With PBE0-D3(BJ)//ωB97X-D3(BJ), we obtain for gaseous Ga(NH2)(NHtBu)2 (name: amidobis(tert-butylamido)gallium) (remark: not checked against measurements) an adiabatic ionization energy of 7.41 eV. Calculations on gaseous Cr(CO)4(NH3) (name: amminetetracarbonylchromium) with B2GP-PLYP-D3(BJ)//ωB97X-D3(BJ) (remark: not checked against measurements; the double hybrid and the other functionals disagree; a ground state's spin is unsure; spin-contaminated; this method's vertical and adiabatic electronic energies are in an impossible order, so at least one is poor) yield an adiabatic ionization energy of 8.35 eV. With CCSD(T)//ωB97X-D3(BJ), we obtain for gaseous AcOnBu (name: butyl acetate) (remark: not checked against measurements) an adiabatic ionization energy (the cation is rearranged) of 9.03 eV. Calculations on gaseous NiMe2(cod) (name: (1,5-cyclooctadiene)dimethylnickel) with B2GP-PLYP-D3(BJ)//ωB97X-D3(BJ) (remark: not checked against measurements) yield an adiabatic ionization energy (the cation is rearranged) of 5.41 eV. Calculations on gaseous ScEt(NH2) (name: amido(ethyl)scandium) with ωB97M-V//ωB97X-D3(BJ) (remark: not checked against measurements) yield an adiabatic ionization energy (the cation is rearranged) of 5.45 eV. With r2SCAN-D4//ωB97X-D3(BJ), we obtain for gaseous MnCp(CO)(NH3) (name: ammine(carbonyl)(cyclopentadienyl)manganese) (remark: not checked against measurements; a ground state's spin is unsure) an adiabatic ionization energy of 6.08 eV and an adiabatic electron affinity (the anion is in loosely held pieces) of 0.38 eV. Calculations on gaseous As(iPr)2 (name: diisopropylarsenic) with ωB97M-V//ωB97X-D3(BJ) (remark: not checked against measurements) yield an adiabatic ionization energy of 7.13 eV. With ωB97M-V//ωB97X-D3(BJ), we obtain for gaseous Zr(NMe2)2(OSiH3) (name: bis(dimethylamido)(siloxo)zirconium) (remark: not checked against measurements) an adiabatic ionization energy of 5.58 eV. With B2GP-PLYP-D3(BJ)//ωB97X-D3(BJ), we obtain for gaseous Co(CF3)(CO)3 (name: tricarbonyl(trifluoromethyl)cobalt) (remark: not checked against measurements; a ground state's spin is unsure) an adiabatic ionization energy of 8.88 eV.